SnGeSi4 (P3m1), neutral Ge vacancy (next to 1 Ge and 3 Si), 36-atom cell
functional: r2SCAN
electronic density of states near the Fermi level (within about 0.4 eV): 0.159 states/eV per atom